DFT results

Task: estimate the PBEsol result for HfTiSi4 (space group F222).
Answer: DOS near E_F (about ±0.4 eV) 0.337 states/eV per atom

Task: estimate the r²SCAN result for FeAu7 (space group I4/mmm).
Answer: DOS near E_F (about ±0.4 eV) 0.526 states/eV per atom and largest local spin magnetic moment μ_spin 3.368 μ_B

Q: What does r²SCAN give for TiVSi4 (space group F222)?
A: The DOS near E_F (about ±0.4 eV) is 0.325 states/eV per atom.

Task: estimate the PBE result for BaCu2As2 (space group I4/mmm).
Answer: DOS near E_F (about ±0.4 eV) 0.420 states/eV per atom

Q: What does PW91 give for CaCu5-type lanthanum pentanickel?
A: The DOS near E_F (about ±0.4 eV) is 1.064 states/eV per atom, the near-E_F spin polarization is -24.68 % and the largest local spin magnetic moment μ_spin is 0.295 μ_B.

Q: What does PBE give for a neutral S self-interstitial (S(i)) in 1T-niobium(IV) sulfide (under +1% of biaxial strain in the (0001) plane, 27-atom cell)?
A: The DOS near E_F (about ±0.4 eV) is 0.370 states/eV per atom.

Q: What does r2SCAN+rVV10 give for substitutional As on the Ge site (As(Ge)) in Si3C2Ge (space group I-4m2) (1 in 5)?
A: The DOS near E_F (about ±0.4 eV) is 0.110 states/eV per atom.

Task: estimate the PBE result for a neutral vacancy on the Te sublattice (V(Te)) in Y2TeSe (space group R-3m) (28-atom cell).
Answer: DOS near E_F (about ±0.4 eV) 0.483 states/eV per atom

Task: estimate the rev-vdW-DF2 result for I substituting for Te (next to 1 Hf and 2 Ta) in HfTaTe4 (space group P2/m) (25% I).
Answer: DOS near E_F (about ±0.4 eV) 0.625 states/eV per atom

Q: What does r²SCAN give for TaNbC2 (space group C2)?
A: The DOS near E_F (about ±0.4 eV) is 0.542 states/eV per atom.

Task: estimate the LAK result for substitutional Pb on the Sn site (Pb(Sn)) (next to 4 Au and 2 Cu) in AuCuSnBi (space group Pmm2) (25% Pb).
Answer: DOS near E_F (about ±0.4 eV) 0.403 states/eV per atom

Task: estimate the r2SCAN+rVV10 result for neutral W on the Se site (W(Se)) (site 4 of 4) in NbWMo2Se8 (space group P-6m2) (36-atom cell).
Answer: DOS near E_F (about ±0.4 eV) 0.350 states/eV per atom

Q: What does PW91 give for substitutional O on the N site (O(N)) (site 2 of 6) in TaWN2 (space group Pmm2) (16.7% O)?
A: The DOS near E_F (about ±0.4 eV) is 0.452 states/eV per atom.

Q: What does PBEsol+D3(BJ) give for substitutional Ag on the Cu site (Ag(Cu)) in AlCu (space group P4/mmm) (under +1.5% of biaxial strain in the (001) plane, 1 in 16)?
A: The DOS near E_F (about ±0.4 eV) is 0.307 states/eV per atom.

Task: estimate the PW91 result for Ru3Os (space group Imm2).
Answer: DOS near E_F (about ±0.4 eV) 0.797 states/eV per atom

Task: estimate the PBEsol result for BaSrPt2As2 (space group P-3m1) (remark: doubtful).
Answer: DOS near E_F (about ±0.4 eV) 0.519 states/eV per atom